reaction Ru(acac)2(CO)* → Ru(acac)(CO)* + acac* on Ru(10-11), acac: acetylacetonate by rev-vdW-DF2 (remark: the barrier may be too low, as DFT didn't follow the whole path) => Ru-O bond length in the transition state (breaking bond) 2.97 Å, abs(ν_imag) at the TS, rigid slab 50 cm^-1, q_ads(TS), net Bader charge -1.37 e, ΔZPE‡ (forward) -0.01 eV
wurtzite AlN [P63mc], Bi on Al's site, neutral, 1e20 defects/cm³, averaged over directions by r2SCAN + T-matrix and Boltzmann transport (remark: this method missed its lab check) => lattice thermal conductivity κL at room temperature for a boundary mean free path of 20 nm 27.4 W/(m·K), lattice thermal conductivity κL at room temperature for a boundary mean free path of 100 nm 53.3 W/(m·K), lattice thermal conductivity κL at room temperature for a boundary mean free path of 1000 nm 74.1 W/(m·K)
dissociative attachment process e + TaOCl₃ → O + TaCl₃⁻ in the gas phase by PBE0-D3(BJ)//ωB97X-D3(BJ) (remark: not checked against measurements; a ground state's spin is unsure) => thermochemical threshold Eth(0 K) 6.58 eV
reaction Cu(PF₃)(g) + e⁻ → Cu(g) + PF₃⁺(g) + 2e⁻ by PBE0-D3(BJ)//ωB97X-D3(BJ) (remark: not checked against measurements) => thermochemical threshold Eth(0 K) 11.51 eV
planar-constrained hexagonal h-Al₀.₆₇Sc₀.₃₃N with 12.5% of the cations replaced by Lu, zero external stress, random alloy modelled by one Al₂₆Sc₁₆Lu₆N₄₈ SQS by PBEsol (remark: not checked against measurements) => energy difference from the wurtzite phase, E − E_wurtzite 40.0 meV per formula unit
m-ZrO₂, S_O, at the O site with 3 Zr neighbors (average distance 2.09 Å), spin moment 1 μB in the +3 charge state and 0 μB in the +2 charge state, with the +2 charge state in a metastable structure by HISS + one-dimensional multiphonon theory with HSE06 coupling (remark: it has rearranged away from the named sites; one charge is never the lowest (negative U); the host also self-traps holes; the repulsion is overstated; such values missed their lab check badly, and real capture can be far faster) => direct non-radiative multiphonon capture cross-section for holes at room temperature, defect initially in charge state +2 8.8e-20 cm²
electron-induced heterolytic dissociation Sb(CF₃)₃ → Sb(CF₃)₂⁻ + CF₃⁺ in the gas phase by ωB97M-V//ωB97X-D3(BJ) (remark: not checked against measurements) => thermochemical threshold Eth(0 K) 8.80 eV
dissociation of adsorbed COOH into adsorbed CO₂ and H on Ir(211) by harmonic transition-state theory on RPBE//rev-vdW-DF2 => log10 of the rate constant of the forward reaction in s⁻¹ at 200 °C 3.7, log10 of the rate constant of the forward reaction in s⁻¹ at 300 °C 5.4, log10 of the rate constant of the forward reaction in s⁻¹ at 400 °C 6.6, log10 of the reverse rate constant in s⁻¹ at 300 °C, per site at unit coverages 3.6
molecular O₂ interstitial defect in amorphous InZnO (In/Zn = 5/1), averaged over sites adjacent to voids, EF at the CBM, relative to O₂ gas by HSE06 (relaxed in HSE06) (remark: a learned potential made the glass; not checked against measurements, and a related check on crystals missed; without dispersion) => defect formation energy, q = 0 1.06 eV, defect formation energy, q = -1 0.63 eV, defect formation energy, q = -2 0.73 eV
the gas-phase ion-pair formation e⁻ + HSO2 → SO2⁺ + H⁻ + e⁻ by PBE0-D3(BJ)//ωB97X-D3(BJ) (remark: not checked against measurements) => thermochemical threshold Eth(0 K) 12.57 eV
amorphous In-Ga-Zn-O (In:Ga:Zn = 5:1:3), H atom (neighbours Zn at 1.64 Å (which has 3 O), In at 2.33 Å (5 O); nearest O at 2.73 and 2.73 Å) at an O vacancy holding one H (charge +1; as H on metal; the missing O was bonded to 2 In and 2 Zn; nearest metals Zn at 1.7 Å, In at 2.5 Å, In at 2.7 Å, Zn at 2.8 Å and Ga at 3.1 Å) by r²SCAN (remark: such values missed their lab check, which had only other elements; a learned potential made the glass; includes a lasting rearrangement of the glass) => quadrupolar coupling C_Q(²H) 0.046 MHz, EFG asymmetry parameter η 0.03
Ni₅Al₃ [Cmmm], exact stoichiometry, axes chosen so that b > a by RPBE + transition-state theory with r2SCAN vibrations (remark: the same calculation in r2SCAN missed its lab check on diffusion in compounds; a lower path may exist) => Ea(Df.u., ∥ b, 300 °C) for net transport of whole formula units, non-tracer 3.28 eV, common logarithm of the b-axis net-transport diffusivity (not the tracer value) of whole formula units in cm²/s at 100 °C -43.6, common logarithm of the b-axis net-transport diffusivity (not the tracer value) of whole formula units in cm²/s at 300 °C -28.1, common logarithm of the b-axis net-transport diffusivity (not the tracer value) of whole formula units in cm²/s at 400 °C -23.9
InGaZnO₄ [P2/m], Mn_Ga, Ga and Zn ordered in rows, charge 0, spin 2, about Cs symmetry, nucleus: Ga with 5 O at 1.87 to 2.18 Å, 3.33 Å from the atom with the most spin, mean of 2 alike by PBEsol on HSE06 geometries => ⁶⁹Ga quadrupolar coupling constant CQ 10.2 MHz, spin density integrated over the atom's Voronoi cell 0.008 electrons
HfZrO₄ [Pc], La_Hf, polar orthorhombic phase, Hf and Zr in alternate (001) planes, charge +2, spin 3/2, about C1 symmetry, nucleus: La with 8 O at 2.29 to 2.95 Å, part of the defect, 4.66 Å from the atom with the most spin by HSE06 (remark: a lower, rearranged state exists; the defect's images may have set the spin's place) => spin density integrated over the atom's Voronoi cell 0.041 electrons, s-orbital spin population in the atom's PAW sphere 0.005 electrons, p contribution to the site's PAW-sphere spin magnetisation 0.027 electrons, d-orbital spin population in the atom's PAW sphere 0.006 electrons, f-electron spin density integrated over the atomic PAW sphere 0.007 electrons
gas-phase dissociative electron attachment e⁻ + MoCp(CO)3 → Mo(CO)3 + Cp⁻ by r2SCAN-D4//ωB97X-D3(BJ) (remark: not checked against measurements) => thermochemical threshold Eth(0 K) 2.00 eV
carbon-depositing step CNH₂* → NH₂* + C* on the (111) face of copper by optB88-vdW//rev-vdW-DF2 (remark: the same calculation in rev-vdW-DF2 missed its lab check) => barrier height from the adsorbed reactant to the transition state 2.38 eV
PtSi [Pnma], free-standing [010] NW (diameter 0.57 nm), 6 atoms per unit cell, composition Pt₃Si₃ by RPBE on rescaled r2SCAN geometries (remark: run without spin, though it may be magnetic) => N(EF) 0.931 states/(eV atom)
methyl-terminated OSG (SiCOH) with Me/Si = 1.0 (Si₂₂C₂₂O₃₃H₆₆ cell), one CO2 molecule, transition-state structure in one cell's limiting constriction, whose centre lies 2.23 Å from the nearest atom of the undistorted network, shortest contact 2.40 Å from guest O to host H by r2SCAN+rVV10 (remark: the glass is a bond-switching model; one of the path's saddles is unconfirmed, so the barrier may be too low) => 7th highest guest harmonic frequency in the frozen-host approximation 60 cm^-1
Cl-atom loss on electron ionization of gaseous GeCl₄ (products: GeCl₃⁺ + Cl + 2 e⁻) by r2SCAN-D4//ωB97X-D3(BJ) (remark: not checked against measurements) => thermochemical threshold Eth(0 K) 12.28 eV
polar Pca2₁ phase of ZrO₂ with 3.12 cat.% Mg and compensating vacancies on 1.56% of O sites, uniform switching through the tetragonal structure, (001) film, ε_biax = +1%, one quasirandom Zr₃₁MgO₆₃ cell by r2SCAN+rVV10 (remark: not checked against measurements) => ferroelectric switching barrier 32.6 meV per formula unit, energy of the switched state referenced to the as-built state, dopants staying on the same sites 7.4 meV per formula unit, switched charge density along c divided by two (Ps) 45.9 μC/cm2
diamond cubic Si [Fd-3m], interstitial Ti, charge +1, spin 3/2, about Td symmetry, nucleus: Si with 4 Si at 2.35 to 2.42 Å and 1 Ti at 2.77 Å, 2.77 Å from the atom with the most spin, mean of 6 alike by PBEsol on HSE06 geometries (remark: the isotropic part lacks core polarization) => A_iso(²⁹Si) 0.09 MHz, anisotropic ²⁹Si hyperfine constant b (A∥ = a + 2b) -3.03 MHz
amorphous HfO₂ surface with an OH density of 6.7 nm⁻², reaction O-H* + HfCp2Me2 → O-Hf(C5H5)Me2* + CpH (HfCp2Me2 = bis(cyclopentadienyl)dimethylhafnium) at a full inhibitor layer of (dimethylamino)trimethylsilane (bound by SiMe3(NMe2) + H* → SiC3H9* + C2H7N; 2.5 per nm²), simulation cell cross-section 1.19 nm² by r2SCAN+rVV10 (remark: not checked against measurements; from a constrained structure, not a true saddle; one patch of a glass that a learned potential made) => transition-state energy referenced to the reactants at infinite separation 1.72 eV, ΔE‡ (from the adsorbed state) 2.48 eV, inhibitor-induced shift in transition-state energy (inhibited minus uninhibited surface, each at its best site) 1.75 eV
COOH(ads) → CO₂(ads) + H(ads) on Al-terminated RuAl(100) by rev-vdW-DF2 => O-H bond length in the transition state (breaking bond) 1.21 Å, abs(ν_imag) at the TS, rigid slab 1301 cm^-1, q_ads(TS), net Bader charge -1.55 e, ΔZPE‡ (forward) -0.19 eV
amorphous In-Ga-Zn-O (In:Ga:Zn = 5:1:6), O atom (bonded to 1 In and 3 Zn; to 1 In and 2 Zn without the defect; 3.92 Å from the defect) at interstitial H (charge -1; as a hydroxyl; nearest metals In at 2.5 Å, In at 2.6 Å, Zn at 2.6 Å, Zn at 2.7 Å and In at 2.9 Å) by r²SCAN (remark: not checked against measurements; a learned potential made the glass; it may ionize in a larger cell; metals trap two of the electrons, and in HSE06 such forms are almost never as stable as charge +1; includes a lasting rearrangement of the glass; without the cell's charged background, about 0.2 eV higher per unit of positive charge; with the core hole its sign may differ) => ΔEB(O 1s, initial state) with respect to the pristine-film O average -0.10 eV, change in the atom's initial-state O 1s binding energy on introducing the defect -0.16 eV